compound; symmetry; method; result
orthorhombic barium scandium oxide (Ba2Sc2O5); Pnma, orthorhombic; r2SCAN; "√⟨u²⟩ per Cartesian component for Ba at 0 K 0.036 Å; √⟨u²⟩ per Cartesian component for Sc at 0 K 0.042 Å; √⟨u²⟩ per Cartesian component for O at 0 K 0.061 Å"
trigonal indium tellurate (In2TeO6); P321, trigonal; r2SCAN; "√⟨u²⟩ per Cartesian component for In at 0 K 0.033 Å; √⟨u²⟩ per Cartesian component for Te at 0 K 0.028 Å; √⟨u²⟩ per Cartesian component for O at 0 K 0.054 Å"
CsNa2Cl3·2H2O; C2/c; r2SCAN; "√⟨u²⟩ per Cartesian component for Cs at 0 K 0.053 Å; √⟨u²⟩ per Cartesian component for Na at 0 K 0.074 Å; √⟨u²⟩ per Cartesian component for O at 0 K 0.080 Å; √⟨u²⟩ per Cartesian component for H at 0 K 0.149 Å; √⟨u²⟩ per Cartesian component for Cl at 0 K 0.067 Å"
sanguite (potassium copper trichloride); -; r2SCAN+rVV10; "√⟨u²⟩ per Cartesian component for K at 0 K 0.069 Å; √⟨u²⟩ per Cartesian component for Cu at 0 K 0.053 Å; √⟨u²⟩ per Cartesian component for Cl at 0 K 0.064 Å"
Tm2CuB4O10; P21/c; r2SCAN; "√⟨u²⟩ per Cartesian component for Tm at 0 K 0.029 Å; √⟨u²⟩ per Cartesian component for Cu at 0 K 0.039 Å; √⟨u²⟩ per Cartesian component for B at 0 K 0.048 Å; √⟨u²⟩ per Cartesian component for O at 0 K 0.049 Å"
monoclinic C2H3K2O5P; P21/c, monoclinic; r2SCAN+rVV10; "√⟨u²⟩ per Cartesian component for K at 0 K 0.062 Å; √⟨u²⟩ per Cartesian component for H at 0 K 0.128 Å; √⟨u²⟩ per Cartesian component for C at 0 K 0.060 Å; √⟨u²⟩ per Cartesian component for P at 0 K 0.049 Å; √⟨u²⟩ per Cartesian component for O at 0 K 0.070 Å"
gamma-boron; -; r2SCAN; √⟨u²⟩ per Cartesian component for B at 0 K 0.051 Å
Ca2YNbO6; P21/c; r2SCAN; "√⟨u²⟩ per Cartesian component for Ca at 0 K 0.050 Å; √⟨u²⟩ per Cartesian component for Y at 0 K 0.035 Å; √⟨u²⟩ per Cartesian component for Nb at 0 K 0.032 Å; √⟨u²⟩ per Cartesian component for O at 0 K 0.059 Å"
orthorhombic Ca-Pd-In compound CaPdIn2; Cmcm, orthorhombic; r2SCAN; "√⟨u²⟩ per Cartesian component for Ca at 0 K 0.056 Å; √⟨u²⟩ per Cartesian component for Pd at 0 K 0.041 Å; √⟨u²⟩ per Cartesian component for In at 0 K 0.040 Å"
trigonal Sr3Ga3Ge2NbO14; P321, trigonal; r2SCAN; "√⟨u²⟩ per Cartesian component for Sr at 0 K 0.041 Å; √⟨u²⟩ per Cartesian component for Ga at 0 K 0.038 Å; √⟨u²⟩ per Cartesian component for Ge at 0 K 0.037 Å; √⟨u²⟩ per Cartesian component for Nb at 0 K 0.034 Å; √⟨u²⟩ per Cartesian component for O at 0 K 0.059 Å"
tetragonal MnBaSbF; P4/nmm, tetragonal; r2SCAN+rVV10; "√⟨u²⟩ per Cartesian component for Ba at 0 K 0.039 Å; √⟨u²⟩ per Cartesian component for Mn at 0 K 0.048 Å; √⟨u²⟩ per Cartesian component for Sb at 0 K 0.039 Å; √⟨u²⟩ per Cartesian component for F at 0 K 0.066 Å"
monoclinic Ba2MnP2O8; P21/c, monoclinic; r2SCAN+U; "√⟨u²⟩ per Cartesian component for Ba at 0 K 0.040 Å; √⟨u²⟩ per Cartesian component for Mn at 0 K 0.046 Å; √⟨u²⟩ per Cartesian component for P at 0 K 0.043 Å; √⟨u²⟩ per Cartesian component for O at 0 K 0.065 Å"